## InMg₂SbN₄ (Pmn2₁), C interstitial defect (Cᵢ)
r²SCAN results
remark: with the framework broken
E_bind (single C interstitial): -3.31 eV

## intermetallic Fe₄Pt (I4/m)
r²SCAN results
E_form: -0.17 eV/atom

## CuMg2GaSe4 (Pmn21)
r2SCAN+rVV10 results
volume: 23.8 Å3/atom

## Ta₄GaB (tantalum gallium boride) (P4/nbm), (201) surface plane
r²SCAN results
surface energy γ: 2.98 J/m2

## intermetallic Cu₃Be(001) slab (P4/mmm)
the study of adsorption in HSE06 (starting from r2SCAN's structures) results
remark: on one of two sides that nearly tie
H adsorption energy (HSE06): -0.223 eV

## Na8Tl7Ni8(BF4)F44 (P1), (001) surface
r²SCAN results
remark: may be polar
surface energy γ: 0.32 J/m2

## Sr2ZnMoO6 (P21/c), (010) surface
r²SCAN results
IP: 6.08 eV

## SrO₂ (strontium oxide) (I4/mmm)
r²SCAN results
E_form: -2.09 eV/atom
experiment: formation enthalpy -153.6 kcal/mol (298 K)

## Ta2Ge (Pnma), interstitial N
r²SCAN results
E_bind (single N interstitial): 0.09 eV
excess volume of the cell with one added N atom over the pristine cell: 8.7 Å^3
change in the cell's net magnetic moment due to a single nitrogen interstitial: 0.00 μB

## La₃FeO₆ (lanthanum iron oxide) (Cmc2₁)
r2SCAN+U results
density: 5.94 g/cm^3
energy above the convex hull of competing phases: 10 meV per atom

## intermetallic Ti₃Nb₂(110) slab (I4/mmm)
r2SCAN+rVV10 results
surface energy γ: 2.37 J/m2

## ScIn3S6 (I41/amd)
r2SCAN+rVV10 results
E_form: -1.11 eV/atom

## Nb6Ni16Si7 (Fm-3m)
r²SCAN results
modulus of rigidity (G): 121 GPa
modulus of elasticity: 311 GPa

## orthorhombic TiLaO₃(001) slab (Pnma)
r2SCAN+U results
E_ad of CO on a metal(loid) cation: -1.26 eV

## Pb₂CaO₂Br₂ (Pnma)
optB86b-vdW results
E_form: -1.69 eV/atom

## ordered Sn₀.₀₆₂₅Si₀.₉₃₇₅S₂ (I4̄)
B3LYP results
theoretical band-gap energy: 4.08 eV

## Gd₂NBr₂(0001) slab (P3̄m1)
r2SCAN+rVV10 results
surface energy γ: 0.13 J/m2

## intermetallic PdAu₆Zn₂ (P4₂/mnm)
r²SCAN results
modulus of rigidity (G): 17 GPa
modulus of elasticity: 50 GPa

## RbYMnWO6 (P21)
r2SCAN+U results
maximum local moment m_max: 4.03 μB
magnetization: 0.00 T
lowest energy among non-FM spin configurations, referenced to FM: -4 meV per magnetic atom

## chalcopyrite SnZnP₂ (I4̄2d), neutral Zn vacancy defect (Vac_Zn)
r2SCAN+rVV10 results
change in total supercell magnetisation on introducing a vacancy: 0.00 μB

## Tb₂Ti₂O₇ (terbium titanium oxide) (Fd3̄m)
r²SCAN results
density: 6.74 g/cm^3
energy above the convex hull of competing phases: 14 meV per atom
experiment: density 6700 kg/m³

## Pd₁₅Sb (palladium antimonide) (P4/mmm)
r²SCAN results
remark: the magnetic order is undecided
maximum local moment m_max: 0.28 μB
magnetization: 0.13 T
absolute value of the spin polarization at E_F: 43 %
lowest energy among non-FM spin configurations, referenced to FM: 1 meV per magnetic atom

## AlSiO₃ (P3̄1m)
r²SCAN results
volume: 10.7 Å3/atom

## HgCd₂Te₃ (mercury cadmium telluride) (P3m1)
r2SCAN+rVV10 results
density: 6.46 g/cm^3
energy above the convex hull of competing phases: 3 meV per atom
cohesive energy per atom: 2.21 eV/atom

## MgBeSn₂P₄ (magnesium beryllium tin phosphide) (I4̄)
a search for surface states (r2SCAN+rVV10) results
remark: may differ on a face or cut of like energy
theoretical extension of empty surface states into the gap from the conduction band edge: 0.50 eV
theoretical band gap narrowing due to occupied surface states: 0.06 eV
theoretical combined extension of occupied and unoccupied surface states into the gap: 0.55 eV

## intermetallic Ca₂MgBi₂ (Cmc2₁), elements: metals
r2SCAN+rVV10 results
lowest energy change on exchanging the positions of two dissimilar atoms: 1.09 eV

## La₃Ni₄Si₄ (lanthanum nickel silicide) (Immm)
r²SCAN results
bulk modulus B: 109 GPa

## Bi₃OTe₃(0001) slab (P6₃/m)
r2SCAN+rVV10 results
work function: 4.14 eV

## CaScAs (calcium scandium arsenide) (I4/mmm)
r²SCAN results
bulk modulus B: 60 GPa

## La₂Hf₂O₇ (lanthanum hafnium oxide) (P2₁), ion: Cu, by: interstitial, directions: 1
r2SCAN (on a learned potential's structures, which DFT didn't relax again where its forces were small, with any size correction from that potential's own relaxations) results
interstitial Cu migration barrier along the lowest-energy path: 0.476 eV

## Gd(OH)2Cl (P21/m)
r²SCAN results
net magnetic moment μ: 0.00 Bohr magnetons per atom

## RbYO₂ (rubidium yttrium oxide) (R3̄m)
r²SCAN results
E_form: -2.96 eV/atom